monoclinic zirconia, cobalt substitutional on zirconium (Co_Zr), charge +2, spin 5/2, about C1 symmetry, nucleus: O with 1 Co at 1.73 Å and 2 Zr at 2.26 Å, 1.73 Å from the atom with the most spin by r²SCAN on HSE06 geometries (remark: a lower, rearranged state exists; the ground state is unsure) → quadrupole coupling eQVzz/h of ¹⁷O -3.34 MHz, net spin on the atom (in its Voronoi cell) 0.390 electrons
ferroelectric orthorhombic hafnium oxide, defect pair of a scandium substitutional on hafnium and a tantalum substitutional on hafnium (Sc_Hf–Ta_Hf), charge +1, spin 1/2, about C1 symmetry, nucleus: O with 1 Sc at 2.15 Å and 2 Hf at 2.24 Å, with the most spin by r²SCAN on HSE06 geometries (remark: the electron may be partly the host's own) → quadrupole coupling eQVzz/h of ¹⁷O -11.7 MHz, net spin on the atom (in its Voronoi cell) 0.711 electrons
sapphire (alumina), defect pair of a gallium substitutional on aluminum and copper in an interstitial position (Ga_Al–Cu_i), charge 0, spin 1/2, about C3 symmetry, nucleus: O with 4 Al at 1.81 to 1.99 Å, 4.33 Å from the atom with the most spin, mean of 3 alike by r²SCAN on HSE06 geometries (remark: this charge is never the stable one; the sign means little, as η is near 1) → quadrupole coupling eQVzz/h of ¹⁷O -2.17 MHz
zircon-type ZrSiO4, nitrogen substitutional on oxygen (N_O), charge +2, spin 1/2, about C1 symmetry, nucleus: O with 1 N at 1.40 Å, 1 Si at 1.78 Å and 2 Zr at 2.45 to 2.53 Å, 1.4 Å from the atom with the most spin by r²SCAN on HSE06 geometries (remark: a lower, rearranged state exists) → quadrupole coupling eQVzz/h of ¹⁷O -12.8 MHz, net spin on the atom (in its Voronoi cell) 0.075 electrons
beta-Ga2O3 (C2/m), Ca on Ga's site next to F on O's site, charge +1, spin 1/2, on the O site with 3 Ga at a mean 1.91 Å and the Ga site with 6 O at a mean 2.00 Å, about C1 symmetry, nucleus: O with 3 Ga at 1.86 to 1.95 Å, 2.78 Å from the atom with the most spin by r²SCAN on HSE06 geometries → quadrupole coupling eQVzz/h of ¹⁷O 6.19 MHz, net spin on the atom (in its Voronoi cell) 0.056 electrons
IGZO (InGaZnO4) (P2/m, #10), defect pair of a lithium substitutional on zinc and a zinc-on-gallium antisite defect (Li_Zn–Zn_Ga), Ga and Zn ordered in rows, charge -1, spin 1/2, about C1 symmetry, nucleus: O with 2 Ga at 1.85 to 1.90 Å and 1 Zn at 1.99 Å, 2.83 Å from the atom with the most spin by r²SCAN on HSE06 geometries → quadrupole coupling eQVzz/h of ¹⁷O 5.60 MHz, net spin on the atom (in its Voronoi cell) 0.035 electrons
anatase TiO2 (I41/amd), Mn on Ti's site, charge +1, spin 2, about Cs symmetry, nucleus: O with 1 Mn at 1.88 Å and 2 Ti at 1.95 to 2.02 Å, 1.88 Å from the atom with the most spin, mean of 2 alike by r²SCAN on HSE06 geometries (remark: a lower, rearranged state exists; a state with opposed spins is lower; the ground state is unsure) → quadrupole coupling eQVzz/h of ¹⁷O -3.15 MHz, net spin on the atom (in its Voronoi cell) 0.108 electrons
wurtzite zinc oxide, platinum substitutional on zinc (Pt_Zn), charge -1, spin 1/2, about Cs symmetry, nucleus: O with 3 Zn at 1.95 Å and 1 Pt at 2.29 Å, 2.29 Å from the atom with the most spin by r²SCAN on HSE06 geometries → quadrupole coupling eQVzz/h of ¹⁷O -2.25 MHz, net spin on the atom (in its Voronoi cell) 0.149 electrons